InGaAl2Sb4 (Cm) by GGA-PBE -> aggregate shear-wave velocity V_S 2.340 km/s, Debye temperature Θ_D from the average sound velocity 244.7 K
In3Ga2AlP6 (P3m1) by GGA-PBEsol -> aggregate shear-wave velocity V_S 3.000 km/s, Debye temperature Θ_D from the average sound velocity 351.2 K
YSc3InN5 (Cmmm) by PET-OMat-S (machine-learned potential) -> aggregate shear-wave velocity V_S 4.724 km/s, Debye temperature Θ_D from the average sound velocity 669.5 K
Ag2Se (Cmce) by r²SCAN (remark: doubtful: it relaxed to a cell whose proportions differ from the given one's by over 8%) -> aggregate shear-wave velocity V_S 0.914 km/s, Debye temperature Θ_D from the average sound velocity 112.9 K; vs experiment: Ag2Se (P212121): Debye temperature = 141 K (298 K)
wurtzite ZnO (P63mc) by r2SCAN+rVV10 -> aggregate shear-wave velocity V_S 2.638 km/s, Debye temperature Θ_D from the average sound velocity 390.5 K; vs experiment: transverse speed of sound = 2.95 km/s (zincite), Debye temperature = 416 K (wurtzite, calorimetric, low-temperature limit)
Rb2K2Se3S3 (Cm) by GGA-PBE -> aggregate shear-wave velocity V_S 1.578 km/s, Debye temperature Θ_D from the average sound velocity 164.0 K
Al3P2As (P3m1) by GGA-PBE -> aggregate shear-wave velocity V_S 4.002 km/s, Debye temperature Θ_D from the average sound velocity 474.6 K
CuIrAl (Pmmm) by GGA-PBE -> aggregate shear-wave velocity V_S 2.483 km/s, Debye temperature Θ_D from the average sound velocity 324.6 K
InGaAlAs3 (Imm2) by GGA-PBE -> aggregate shear-wave velocity V_S 2.678 km/s, Debye temperature Θ_D from the average sound velocity 300.9 K
TaNbC2 (P-3m1) by MACE-MPA-0 (machine-learned potential) -> aggregate shear-wave velocity V_S 4.233 km/s, Debye temperature Θ_D from the average sound velocity 624.8 K
sphalerite-type CdTe by LDA -> aggregate shear-wave velocity V_S 1.516 km/s, Debye temperature Θ_D from the average sound velocity 158.3 K; vs experiment: transverse speed of sound = 1.7 km/s (zincblende, 300 K), Debye temperature = 160 K (calorimetric, limit T to 0 K)
InGa4P5 (I-4) by GGA-PBEsol -> aggregate shear-wave velocity V_S 3.328 km/s, Debye temperature Θ_D from the average sound velocity 398.5 K